Simulation summary

| compound | system | theory | remark | result |
|---|---|---|---|---|
| 4-layer stack of WSi2N4 in AbBcBbA BcCaCcB CaAbAaC BcCaCcB stacking | stacking sequence read from the bottom up, capital letters denote anions | DFT (LDA) | not checked against measurements | lattice constant a (taken from the isolated layer and kept fixed) 2.885 Å; electrostatic potential of the top vacuum region relative to the bottom one 140.9 mV; out-of-plane polarization P_2D (positive upward) 1.248 pC/m |
| a 5-layer stack of InSe in AbbA CaaC BccB CaaC AbbA stacking | sites lettered from the bottom, anions in capitals | r2SCAN+rVV10 | - | lattice constant a (taken from the isolated layer and kept fixed) 4.005 Å |
| 4-layer GaS with AbbA BccB CaaC BccB stacking | stacking sequence read from the bottom up, capital letters denote anions | r2SCAN+rVV10 | - | lattice constant a (taken from the isolated layer and kept fixed) 3.576 Å |
| antiparallel MgCl2 (top)/ZrS2 (bottom) bilayer during a lateral shift from AbC AcB to AbC BaC stacking | site order bottom to top, uppercase = anion, coherently strained layers | rev-vdW-DF2 | not checked against measurements | lattice constant 3.650 Å; electrostatic potential step change (top − bottom, in vacuum) -15.9 mV; 2D ferroelectric polarization (half the magnitude of the out-of-plane dipole change per area on switching) 0.070 pC/m; max. interlayer shear stress τ_max leaving AbC AcB stacking order 281 MPa |